DFT results

C38H30CuN4O4 in P-1 | r²SCAN+rVV10 | principal EFG component V<sub>zz</sub> at the Cu site: 4.23 ×10²¹ V/m² | (V<sub>xx</sub> − V<sub>yy</sub>)/V<sub>zz</sub> at the Cu site: 0.82 | modulus of the copper nuclear quadrupole coupling e²Qq/h: 22.5 MHz | max. NQR freq. (Cu): 12.4 MHz
C13H9BrN2O2 in P21 | r²SCAN+rVV10 | theoretical band-gap energy: 2.10 eV
NiAs-type CoS in P63/mmc | DFT-r2SCAN | real permittivity ε′ at 633 nm: 3.7 | ε″(633 nm): 15
Cs4ZnSb2 in R-3m | r²SCAN+rVV10 | Zn–Sb nearest-neighbor distance: 2.47 Å | Cs–Sb nearest-neighbor distance: 3.80 Å | Cs–Zn nearest-neighbor distance: 3.87 Å
orthorhombic CaNi<sub>2</sub>Al<sub>3</sub> in Cmcm | DFT-r2SCAN | absorptive part of the interband relative permittivity at 0.5 eV: 68 | absorptive part of the interband relative permittivity at 0.75 eV: 45 | absorptive part of the interband relative permittivity at 1 eV: 26 | absorptive part of the interband relative permittivity at 1.25 eV: 18 | absorptive part of the interband relative permittivity at 1.5 eV: 14 | absorptive part of the interband relative permittivity at 2 eV: 13
Cs2MgInSb2 in Ibam | r²SCAN+rVV10 | T<sub>vis</sub> of a 10 nm film: 44 % | hyperbolic spectral bandwidth Δ(ħω): 0.46 eV | mean ε2 over 800–2500 nm (interband only, no Drude term): 3.1
tetragonal CrCoZn<sub>2</sub> in P4mm | DFT-r2SCAN | volume per atom: 12.8 A^3/atom
triclinic C<sub>10</sub>H<sub>16</sub>N<sub>6</sub>S in P-1 | r²SCAN+rVV10 | number of 3p electrons per sulfur atom in filled states: 4.4 | DOS-weighted average of E − E<sub>VBM</sub> over occupied S 3p states: -1.26 eV
monoclinic Rb2NaSbCl6 in P2_1/c | r²SCAN+rVV10 | volume per atom: 29.1 A^3/atom
orthorhombic Na<sub>3</sub>SrEu<sub>2</sub>Sb<sub>2</sub>As in Amm2 | r²SCAN+rVV10 | average QTAIM atomic volume of Na: 10.2 Å³ | average QTAIM atomic volume of Sr: 22.4 Å³ | average QTAIM atomic volume of Eu: 25.0 Å³ | average QTAIM atomic volume of Sb: 53.8 Å³ | average QTAIM atomic volume of As: 51.0 Å³
triclinic TiCl<sub>3</sub> in P-1 | r²SCAN+U+rVV10 | mean combined spin moment of each Ti atom and the polarization it induces: 1 μB
rhombohedral K<sub>3</sub>Na<sub>3</sub>MnCl<sub>8</sub> in R-3m | r²SCAN+U+rVV10 | saturation magnetization: 0.15 T
monoclinic Ba<sub>3</sub>LaPt<sub>2</sub>O<sub>9</sub> in C2/c | DFT-HSE06 | theoretical E<sub>g</sub>^dir: 0.34 eV
rhombohedral Zr<sub>2</sub>GaC in R-3m | DFT-r2SCAN | absorptive part of the interband relative permittivity at 3 eV: 13 | absorptive part of the interband relative permittivity at 5 eV: 11
BaPb2O2Te in P21/m | r²SCAN+rVV10 | stiffness matrix element C<sub>44</sub>: 20.3 GPa | stiffness matrix element C<sub>55</sub>: 8.9 GPa | stiffness matrix element C<sub>66</sub>: 21.3 GPa | stiffness matrix element C<sub>15</sub>: 8.8 GPa | stiffness matrix element C<sub>25</sub>: -1.5 GPa | stiffness matrix element C<sub>35</sub>: -3.6 GPa
orthorhombic LaCe<sub>2</sub>Pd<sub>4</sub>Ge<sub>2</sub>Si<sub>2</sub> in Immm | DFT-r2SCAN | formation energy: -0.97 eV per atom